{"formula": "Cs2ZnF5", "sg": "P4/mmm, No. 123", "xc": "SevenNet-l3i5 (machine-learned potential)", "volume [Å³ per atom]": 22.8}